Computed values

## amorphous In-Ga-Zn oxide (In:Ga:Zn = 1:4:1), O atom (of those within 4 Å) whose 1s level changes most at an O vacancy (charge 0)
r²SCAN with a full core hole results
remark: such values missed their lab check; a learned potential made the glass; some sites may ionize in a larger cell; some sites include a lasting rearrangement of the glass
mean O K-edge absorption centroid energy of the 8 O atoms bonded to 1 In and 2 Ga (window 528–548 eV, broadening 1 eV, energy scale calibrated to the measured peak of ZnO): 538.61 eV
O K-edge XAS centroid (528–548 eV, 1 eV broadening, calibrated to the measured ZnO peak, averaged over the 3 O sites bonded to 1 In, 1 Ga and 1 Zn): 538.73 eV
O K-edge XAS onset shift vs. the same atom without the defect (mean of 32 sites): -0.29 eV
shift in the O K-edge onset energy relative to the same atom in the defect-free structure, lowest value among 32 sites: -1.13 eV
O K-edge absorption onset shift relative to the same atom without the defect, maximum over 32 sites: 0.78 eV
1σ scatter of the energy shift of the O K-edge XAS onset over 32 sites: 0.38 eV

## a-InGaZnO (In:Ga:Zn = 2:3:1), hydroxyl's O at interstitial H (charge +1)
LAK with a full core hole on r²SCAN geometries results
remark: such values missed their lab check; a learned potential made the glass; some sites aren't minima in HSE06; some sites include a lasting rearrangement of the glass
centroid energy Ec of the O K-edge X-ray absorption spectrum (integration window 528–548 eV, 1 eV broadening, measured ZnO peak as energy calibrant, largest value for 34 sites): 540.17 eV
1σ spread of the O K-edge absorption centroid over 34 sites: 0.37 eV
centre of gravity of the oxygen K-edge absorption spectrum over 528–548 eV, with 1 eV broadening and calibration to the measured peak of ZnO, averaged across the 4 sites with 2 Ga as bonded neighbours: 539.52 eV
mean O K-edge absorption centroid energy of the 3 O atoms bonded to 2 In and 1 Zn (window 528–548 eV, broadening 1 eV, energy scale calibrated to the measured peak of ZnO): 539.51 eV
centre of gravity of the oxygen K-edge absorption spectrum over 528–548 eV, with 1 eV broadening and calibration to the measured peak of ZnO, averaged across the 6 sites with 3 In as bonded neighbours: 539.14 eV
mean O K-edge absorption centroid energy of the 9 O atoms bonded to 1 In and 1 Ga (window 528–548 eV, broadening 1 eV, energy scale calibrated to the measured peak of ZnO): 539.49 eV

## non-crystalline InGaZnO4 formed by cooling at 270 kelvin per picosecond, random O atom, defect-free
r²SCAN with half a core hole results
remark: such values missed their lab check; a learned potential made the glass
mean O K-edge absorption centroid energy of the 5 O atoms bonded to 3 In and 1 Zn (window 528–548 eV, broadening 1 eV, energy scale calibrated to the measured peak of ZnO): 538.36 eV
mean O K-edge absorption centroid energy of the 5 O atoms bonded to 1 In and 2 Ga (window 528–548 eV, broadening 1 eV, energy scale calibrated to the measured peak of ZnO): 538.94 eV
O K-edge XAS centroid (528–548 eV, 1 eV broadening, calibrated to the measured ZnO peak, averaged over the 6 O sites bonded to 1 In, 1 Ga and 1 Zn): 538.82 eV
O K-edge XAS centroid (528–548 eV, 1 eV broadening, calibrated to the measured ZnO peak, averaged over the 7 O sites bonded to 1 In, 1 Ga and 2 Zn): 538.87 eV
mean O K-edge absorption centroid energy of the 5 O atoms bonded to 1 In and 3 Zn (window 528–548 eV, broadening 1 eV, energy scale calibrated to the measured peak of ZnO): 538.77 eV

## a-InGaZnO (In:Ga:Zn = 2:1:3), random O atom, defect-free
LAK with a full core hole on r²SCAN geometries results
remark: such values missed their lab check; a learned potential made the glass
O K-edge XAS centroid (528–548 eV, 1 eV broadening, calibrated to the measured ZnO peak, averaged over the 5 O sites bonded to 2 In, 1 Ga and 1 Zn): 538.62 eV
mean O K-edge absorption centroid energy of the 8 O atoms bonded to 2 In and 2 Zn (window 528–548 eV, broadening 1 eV, energy scale calibrated to the measured peak of ZnO): 538.29 eV
mean O K-edge absorption centroid energy of the 6 O atoms bonded to 3 In and 1 Zn (window 528–548 eV, broadening 1 eV, energy scale calibrated to the measured peak of ZnO): 538.26 eV
O K-edge XAS centroid (528–548 eV, 1 eV broadening, calibrated to the measured ZnO peak, averaged over the 4 O sites bonded to 1 In, 1 Ga and 1 Zn): 538.35 eV
O K-edge XAS centroid (528–548 eV, 1 eV broadening, calibrated to the measured ZnO peak, averaged over the 11 O sites bonded to 1 In, 1 Ga and 2 Zn): 538.43 eV
mean O K-edge absorption centroid energy of the 4 O atoms bonded to 1 In and 3 Zn (window 528–548 eV, broadening 1 eV, energy scale calibrated to the measured peak of ZnO): 538.57 eV

## amorphous In-Ga-Zn oxide (In:Ga:Zn = 2:2:1), random O atom, defect-free
r²SCAN with a full core hole results
remark: such values missed their lab check; a learned potential made the glass
mean O K-edge absorption centroid energy of the 4 O atoms bonded to 3 In and 1 Ga (window 528–548 eV, broadening 1 eV, energy scale calibrated to the measured peak of ZnO): 538.33 eV
mean O K-edge absorption centroid energy of the 6 O atoms bonded to 3 In and 1 Zn (window 528–548 eV, broadening 1 eV, energy scale calibrated to the measured peak of ZnO): 538.36 eV
mean O K-edge absorption centroid energy of the 13 O atoms bonded to 1 In and 2 Ga (window 528–548 eV, broadening 1 eV, energy scale calibrated to the measured peak of ZnO): 538.63 eV
O K-edge XAS centroid (528–548 eV, 1 eV broadening, calibrated to the measured ZnO peak, averaged over the 3 O sites bonded to 1 In, 2 Ga and 1 Zn): 538.74 eV
O K-edge XAS centroid (528–548 eV, 1 eV broadening, calibrated to the measured ZnO peak, averaged over the 8 O sites bonded to 1 In, 1 Ga and 1 Zn): 538.51 eV
O K-edge XAS centroid (528–548 eV, 1 eV broadening, calibrated to the measured ZnO peak, averaged over the 3 O sites bonded to 1 In, 1 Ga and 2 Zn): 538.33 eV